With PBE, we obtain for Ba₂LaNbO₆ in #12 (ε_[001] = -1.5%, uniaxial) a strain energy of 1.775 meV per atom and a uniaxial stress (+ tensile, − compressive) of -2.231 GPa.

With PBEsol, we obtain for LiNbO3-type InFeO₃ (ε_biax = -1% in the (112̄0) plane) (remark: not the ground state; doubtful) a strain energy of 1.613 meV per atom and an average in-plane normal stress (+ tensile, − compressive) of -2.156 GPa.

Calculations on a two-dimensional structure of HfZrSe₂Te₂ (+3.6% equibiaxial in-plane strain) with PET-OMat-S (machine-learned potential) yield a strain energy of 21.61 meV per atom and an average in-plane stress σ2D (+ tensile, − compressive) of 2.120 N/m.

With PBEsol, we obtain for Sr₄Bi₃ in #220 (uniaxial ε_[111] = +2.4%, ε⊥ = 0) a strain energy of 2.375 meV per atom and a uniaxial stress (+ tensile, − compressive) of 1.055 GPa.

With SevenNet-l3i5 (machine-learned potential), we obtain for L12 CuPt₃ ([110]–[001] shear strain: +3.6%) a strain energy of 5.412 meV per atom and a shear stress τ of 3.242 GPa.

With SevenNet-l3i5 (machine-learned potential), we obtain for MnNiP in P-62m (+3% biaxial strain in the (0001) plane, other dimensions held) a strain energy of 25.58 meV per atom and an average in-plane normal stress (+ tensile, − compressive) of 10.58 GPa.

With PET-MAD-S 1.6 (machine-learned potential), we obtain for WMo₃N₄ in #164 (ε_[11̄00] = -2%, uniaxial) a strain energy of 4.601 meV per atom and a uniaxial stress (+ tensile, − compressive) of -7.474 GPa.

Calculations on CoNi₃Si₄ in #6 (ε_[010] = +2%, uniaxial) with PBE (remark: doubtful) yield a strain energy of 0.399 meV per atom.